Calculated properties

With LDA, we obtain for tetragonal Zn4GeSiO8 (I-4) an enthalpy of formation of -2.08 eV atom⁻¹.
With PBEsol, we obtain for tetragonal VHfCN (P4/mmm) an enthalpy of formation of -1.00 eV atom⁻¹.
Calculations on cubic Sc3PbC (Pm-3m) with PBEsol yield an enthalpy of formation of -0.75 eV atom⁻¹.
Calculations on rhombohedral SnSi4C5 (R3m) with optB88-vdW (remark: doubtful: it includes the strain energy of another functional's geometry) yield an enthalpy of formation of 0.05 eV atom⁻¹.
With PBE, we obtain for rhombohedral CsInPb2F6 (R3) an enthalpy of formation of -2.30 eV atom⁻¹.
Calculations on MgTaO3 (Pm-3m) with PBE yield an enthalpy of formation of -2.22 eV atom⁻¹.
With PBE, we obtain for cubic Hg3PO4Br (P213) an enthalpy of formation of -1.27 eV atom⁻¹.
With r2SCAN, we obtain for orthorhombic BaC8 (Fddd) (remark: doubtful: it includes the strain energy of another functional's geometry) an enthalpy of formation of -0.20 eV atom⁻¹.
With MACE-MPA-0+D3(BJ) (machine-learned potential), we obtain for rhombohedral Cd2SnGeO6 (R3) an enthalpy of formation of -1.61 eV atom⁻¹.
Calculations on cubic FeNi (Pm-3m) with revTPSS yield an enthalpy of formation of 0.09 eV atom⁻¹.
Calculations on Ta2AlGe (Immm) with PBEsol (remark: doubtful: it includes the strain energy of another functional's geometry) yield an enthalpy of formation of -0.13 eV atom⁻¹.
Calculations on trigonal W2Sn2Se7Te (P3m1) with r²SCAN+rVV10 (remark: doubtful: it includes the strain energy of another functional's geometry) yield an enthalpy of formation of -0.22 eV atom⁻¹.
With PBE, we obtain for tetragonal MgTi2O4 (I4/mmm) an enthalpy of formation of -2.21 eV atom⁻¹.
With PBEsol, we obtain for tetragonal Ti2PdZn (P4/mmm) an enthalpy of formation of -0.35 eV atom⁻¹.
Calculations on monoclinic W3CoGe2Si6 (C2/m) with SevenNet-l3i5 (machine-learned potential) yield an enthalpy of formation of -0.22 eV atom⁻¹.
With LDA, we obtain for monoclinic HfTi3Si4 (Pm) an enthalpy of formation of -0.86 eV atom⁻¹.
Calculations on orthorhombic W3MoSe6Te2 (Pmm2) with PBE+D3(BJ) yield an enthalpy of formation of -0.47 eV atom⁻¹.
Calculations on tetragonal sodium bismuth sulfide (I41/amd) with PBE+D3(BJ) yield an enthalpy of formation of -0.88 eV atom⁻¹.
With PBEsol, we obtain for orthorhombic MgLiP (Pnma) (remark: doubtful: it includes the strain energy of another functional's geometry) an enthalpy of formation of -0.71 eV atom⁻¹.
Calculations on tetragonal ScCu2PS2 (I4/mmm) with MACE-MPA-0 (machine-learned potential) yield an enthalpy of formation of -0.51 eV atom⁻¹.
Calculations on hexagonal BaAlGaO3F2 (P-62c) with revPBE (remark: doubtful: it includes the strain energy of another functional's geometry) yield an enthalpy of formation of -2.71 eV atom⁻¹.
With MS2, we obtain for CuGaS2 (P63/mmc) (remark: doubtful: it includes the strain energy of another functional's geometry) an enthalpy of formation of -0.37 eV atom⁻¹.
With PBE, we obtain for orthorhombic TaNbN2 (Imm2) (Imm2 ordering, 58% unlike pairs) an enthalpy of formation of -1.17 eV atom⁻¹.
With PBE, we obtain for Sc6SnB2Sb (P4/mmm) (remark: doubtful: it includes the strain energy of another functional's geometry) an enthalpy of formation of -0.66 eV atom⁻¹.